DFT results

compound  symmetry  method  formation energy [eV/atom]
hexagonal PbSb  P6_3/mmc, #194  r²SCAN  0.05
rhombohedral PtIrHfScSb2  R3m, #160  r²SCAN  -1.16
monoclinic ordered Ge0.5Si0.5Se  P2_1/m, #11  r²SCAN+rVV10  -0.26
trigonal NaF3  P-3, #147  r²SCAN  -1.48
cubic Au3Rb4Cl  Im-3m, #229  r²SCAN  -0.75
orthorhombic In3Mg3Pb3Na2KSe12  I222, #23  r²SCAN  -0.97
monoclinic AlGaAgLiO4  Pc, #7  r²SCAN+rVV10  -2.14
rhombohedral Bi8SnSe  R3m, #160  r²SCAN+rVV10  -0.07
tetragonal Hf2CN2F6  P4/mbm, #127  r²SCAN  -2.96
orthorhombic tantalum oxynitride  Pmn2_1, #31  r²SCAN  -2.05
BeAlSiO3N  P21/m  PBEsol  -2.48
rhombohedral Ga12CdCs4Sb6P4  R-3, #148  r²SCAN  -0.37